MgCdPb4S2Se4 (Cm) by r2SCAN (remark: doubtful) → hole effective mass mh* harmonically averaged over directions 0.422 m₀
Ba2Au4ZnGaIn2 (C222), (001)-plane biaxial strain: +2%, cell clamped out of plane by LDA → calculated energy gap 0.00 eV
La3Al2 (Immm), in the La3In2 lattice by r2SCAN → avg. NN distance rNN 3.097 angstrom, avg. NN distance at the Al site (9 neighbors) 3.360 angstrom
BSF (P21/m) by LDA → calculated energy gap 2.94 eV
PdNiTe4 (P2/m), +4.5% shear deformation between [001] and [010] by r2SCAN+D3(BJ) → DOS near EF (about ±0.2 eV) 0.462 states/eV per atom, total energy per atom referenced to zero strain 6.533 meV/atom, tangential stress 2.039 GPa
epsilon-Au3In, biaxially strained by +0.75% in the (001) plane by PBEsol → calculated energy gap 0.00 eV
Mg2NiAg (Fm-3m) by PET-OMAD-S (machine-learned potential) → average volume per atom 15.7 Å3/atom
Pd4Au (Fmmm) by PET-OMAD-S (machine-learned potential) → average volume per atom 15.0 Å3/atom
CsLiGeF6 (P312), +1.5% biaxial strain in the (0001) plane by HISS → lowest q = 0 optical phonon frequency ν_opt (minus sign if imaginary) 46.75 1/cm
ordered CdS0.4Se0.6 (R3m), biaxially strained by +0.5% in the (0001) plane by r2SCAN → average volume per atom 27.6 Å3/atom
CdZn6S7 (R3m) by PBEsol (remark: without LO-TO splitting) → maximum zone-center phonon frequency (no LO-TO splitting) 345 1/cm
Ba3Ga2O6 (I4/mmm) by r2SCAN → average volume per atom 15.4 Å3/atom
ordered Ta0.75Nb0.25CoGe (P-43m), under uniaxial strain of -0.5% in the [110] direction by MACE-MPA-0+D3(BJ) (machine-learned potential) (remark: without LO-TO splitting) → maximum zone-center phonon frequency (no LO-TO splitting) 259 1/cm
HfFe5 (F-43m), +1.2% uniaxial strain along [110] by HSE06 → average volume per atom 13.9 Å3/atom
YSi2TaO8 (I-4) by HSE06 → calculated energy gap 5.02 eV
ordered Mg0.75Zn0.25O (C2/m) by PET-MAD-S 1.6 (machine-learned potential) → average volume per atom 9.4 Å3/atom
ordered MgVI0.5Br3.5 (Cm) by HSE06+D3(BJ) (remark: not the ground state) → maximum spin magnetic moment on a single atom 2.707 μ_B
Al3N2P (P31m) by PET-OMat-S (machine-learned potential) → average volume per atom 13.5 Å3/atom
Ca2Ir2ZnSi (P4mm) by LDA → formation enthalpy -0.64 eV per atom
TaNb5S6 (P-31m), biaxially strained by +1% in the (0001) plane by HSE06 → calculated energy gap 0.00 eV
Li2YAlSe2S2 (C2) by HSE06 → average volume per atom 23.9 Å3/atom
Pb2SnSSe2 (Fmm2) by r2SCAN → average volume per atom 27.9 Å3/atom
HfZrTiTe5S (P1) by rVV10 → formation enthalpy -0.87 eV per atom
NbPt2 (Immm), -0.8% biaxial strain in the (001) plane by PBEsol → DOS near EF (about ±0.2 eV) 0.510 states/eV per atom, mean magnitude of the group velocity on the Fermi surface 6.446 10⁵ m/s, total energy per atom referenced to zero strain 3.229 meV/atom, ⟨σ∥⟩ (tension positive) -4.281 GPa